Calculated properties

compound & symmetry & case & method & remark & result \\
\hline
La2Ru2Ga2C & - & (100) film, about 13 Å thick (on the ordered crystal's own axes), with Si for the outermost Ga & PBEsol & - & work function φ 3.82 eV \\
BaBi2O6 & P-31m & (10-11) surface, 7.4 Å film & LDA & - & surface energy σ 0.80 J m-2 \\
Ag1 La2 Pt3 Si4 & P4̄m2 & neutral Si monovacancy (site 1 of 3), 40-atom cell, from the pure elements & MACE-MPA-0 (machine-learned potential) & - & E_f 1.56 eV \\
Hf1 Sc1 Zr6 & Amm2 & neutral Hf monovacancy, 32-atom cell & r2SCAN & - & average outward breathing displacement of the defect's nearest neighbours 0.004 Å; maximum host-atom displacement Δr_max 0.053 Å \\
Cd5 S6 Zn1 & Pm & neutral Cd monovacancy (site 5 of 5), 24-atom cell, from the pure elements & HSE06 & doubtful: it includes the strain energy of another functional's geometry & E_f 4.80 eV \\
LaAu4 & I4/mmm & (001) surface, 9.7 Å film & optB86b-vdW & - & work function φ 4.08 eV \\
TlTe & C2/c & Bi substituting for Tl, 1 in 16 & r2SCAN & - & density of states N(E) averaged over approximately EF ± 0.4 eV 0.138 states/eV per atom \\
Br1 Cu1 O2(112̄0) surface & R3̄m & 4.7 Å film & r2SCAN & - & net magnetization 0.19 μB per atom \\